DFT results

PBEsol run on calcium gallium silicide CaGaSi [P6̄m2] finished: defect-free London length λL = 69 nm, intrinsic coherence length ξ0 = 59 nm, superconducting gap anisotropy on the Fermi surface = 84 %, λ⟨ω²⟩ = 208 meV²